DFT results

| Crystal | Space group | System | Functional | Remark | Surface energy [J/m^2] | lab value |
|---|---|---|---|---|---|---|
| K2LaO6At | Fm-3m | (110) surface, 9.2 Å film | r²SCAN | - | 1.02 | - |
| Ta$_{8}$Mo (110) surface | #139 | thickness t = 13.9 Å | PET-MAD-S 1.6 (machine-learned potential) | - | 2.55 | - |
| Cs$_{4}$BeP$_{2}$ (11-20) surface | #166 | thickness t = 14.9 Å | PBEsol+D3(BJ) | doubtful: it includes the strain energy of another functional's geometry | 0.39 | - |
| Ru$_{2}$Al$_{3}$ (101) surface | #139 | thickness t = 9.0 Å | r²SCAN | - | 2.72 | - |
| Cs$_{2}$SnCl$_{3}$Br (100) surface | #107 | thickness t = 11.0 Å | MACE-MPA-0 (machine-learned potential) | - | 0.12 | - |
| SrInClBr$_{2}$ (010) surface | #11 | thickness t = 11.8 Å | HSE12+SOC | doubtful: it includes the strain energy of another functional's geometry | 0.17 | - |
| FeIr$_{2}$Rh (110) surface | #25 | thickness t = 6.5 Å | HSE | not the ground state; doubtful: it includes the strain energy of another functional's geometry | 2.27 | - |
| IrNi5 | Amm2 | (010) surface, 6.4 Å film | HSE | doubtful: it includes the strain energy of another functional's geometry | 1.91 | - |
| CoS$_{2}$Cl$_{2}$ (001) surface | #12 | thickness t = 13.9 Å | r2SCAN+rVV10 | doubtful: a missing or small moment may come from starting with too little spin, or none | 0.56 | - |
| HfAuAg | P4/nmm | (100) surface, 10.3 Å film | TM | doubtful: it includes the strain energy of another functional's geometry | 1.97 | - |
| Rh$_{5}$AgIn$_{4}$ (101) surface | #123 | thickness t = 12.5 Å | r²SCAN | - | 1.90 | - |
| V$_{2}$NiCu (110) surface | #123 | thickness t = 3.5 Å | HSE | doubtful: it includes the strain energy of another functional's geometry | 2.38 | - |
| ZrNiGe | Pnma | (100) surface, 13.0 Å film | LDA | doubtful: it includes the strain energy of another functional's geometry | 2.46 | - |
| CsH$_{2}$N (110) surface | #11 | thickness t = 9.6 Å | LDA | doubtful: it includes the strain energy of another functional's geometry | 0.11 | - |
| Ti$_{4}$CoCu$_{3}$ (100) surface | #107 | thickness t = 4.3 Å | HSE | doubtful: it includes the strain energy of another functional's geometry | 1.81 | - |
| α-Ta (311) surface | - | thickness t = 3.5 Å | PET-MAD-S 1.6 (machine-learned potential) | - | 2.88 | Ta (bcc, Im-3m): mean surface energy = 2.8 J/m² |
| InAlS$_{2}$ (100) surface | #140 | thickness t = 11.7 Å | HSE | doubtful: it includes the strain energy of another functional's geometry | 0.10 | - |
| AgZn$_{2}$Ga (110) surface | #123 | thickness t = 9.6 Å | HSE | doubtful: it includes the strain energy of another functional's geometry | 0.38 | - |
| SrReO$_{3}$ (001) surface | #12 | thickness t = 12.5 Å | r²SCAN | - | 1.19 | - |
| Sn3GeO8 | Immm | (001) surface, 10.0 Å film | GGA-PBEsol | - | 1.13 | - |
| MgZn2-type ScTc$_{2}$ (10-10) surface | - | thickness t = 13.5 Å | LDA | doubtful: it includes the strain energy of another functional's geometry | 2.60 | - |
| ScZr3Cu4 | P4/mmm | (110) surface, 6.8 Å film | GGA-PBEsol | - | 1.69 | - |
| NbWMo$_{4}$ (100) surface | #35 | thickness t = 7.9 Å | PET-MAD-S 1.6 (machine-learned potential) | - | 3.40 | - |
| BaZrO$_{3}$ (11-20) surface | #167 | thickness t = 11.8 Å | PET-OMAD-S (machine-learned potential) | - | 1.20 | - |
| rhombohedral Au1 Ba2 N1 (11-20) | R-3m, #166 | 14.0 Å slab | WC | doubtful: it includes the strain energy of another functional's geometry | 0.70 | - |
| Pb3Sn2Se2Te3 | R3m | (11-20) surface, 8.8 Å film | HSE | - | 0.21 | - |
| La3Ir | Pnma | (100) surface, 7.3 Å film | r²SCAN | - | 0.94 | - |
| Ta8Ni | I4/mmm | (110) surface, 13.5 Å film | GGA-PBEsol | - | 2.80 | - |
| CdTe (010) surface | #62 | thickness t = 9.5 Å | HSE | - | 0.16 | - |
| Pt$_{4}$Cu (101) surface | #87 | thickness t = 9.8 Å | r²SCAN | - | 2.23 | - |
| Ca3PdGa3Ge2 | P-62m | (10-10) surface, 17.9 Å film | WC | doubtful: it includes the strain energy of another functional's geometry | 1.02 | - |
| RhSn4 | Ccce | (010) surface, 11.5 Å film | r²SCAN | - | 0.58 | - |